[r²SCAN] YPdGe (F-43m, cubic), (110) facet, 9.1 Å thick layer: work function = 3.20 eV
[PW91] PdNb2S6, sheet: work function = 5.64 eV
[DFT-LDA] beta-NiAs2, (010) facet, 11.5 Å thick layer: work function = 4.91 eV
[GGA-PBEsol] ScInN2, (010) film, about 8 Å thick ({110} on the underlying cubic axes), with Ga for the outermost Sc: work function = 4.89 eV
[r²SCAN] TiRuO4 (P-421m, tetragonal), (100) facet, 9.3 Å thick layer: work function = 6.48 eV
[DFT-LDA] Au5Ag, (110) surface slab, roughly 8 Å in thickness, a {210} face of the cubic parent, outermost gold substituted with platinum: work function = 5.56 eV
[PBE+rVV10L] GeSb2Se2Te2 (R3m, rhombohedral), freestanding sheet, 2 monolayers (remark: doubtful): work function = 5.84 eV
[GGA-PBE] ε-FeSi (P213, cubic), (001) facet, 8.8 Å thick layer: work function = 4.47 eV